## Ag9Cu9Al16In2 (Cm), middle pair
r2SCAN meta-GGA results
density of states within about 0.4 eV of the Fermi level: 0.283 states/eV per atom
interaction energy of the pair (negative for attraction): -0.138 eV